We ran PBEsol+DMFT on ZrCoSi [P4/nmm] and found that its maximum long-time d-shell magnetic moment in the paramagnetic phase is 0.171 μ_B, its largest unscreened (instantaneous) d-shell local moment is 1.393 μ_B and its mass enhancement factor is 1.170.